| Formula | Symmetry | System | Method | Remark | dE_f/dε for biaxial strain in the (001) plane, tension positive, q = 0 [meV/%] | Strain sensitivity of the defect formation energy under [100] uniaxial tensile stress, signed minimum over orientations (q = 0) [meV/%] | Strain derivative of the defect formation energy for uniaxial stress along [100] (tensile strain positive), charge state 0, maximum over defect orientations [meV/%] |
|---|---|---|---|---|---|---|---|
| alpha-quartz silica | P3221 | Al-for-Si substitution, in its lowest form at each charge | HSEsol | the supercell may bias an open shell's anisotropy; not checked against measurements | -37 | -21 | -6 |